First-principles data

r2SCAN+SOC predicts that ZrTi3Ta6Si8 [P1] (remark: doubtful: it includes the strain energy of another functional's geometry) has an energy of mixing from Ti2Ta3Si4 and Zr2Ta3Si4 in the P21/c structure of 2.866 meV/atom.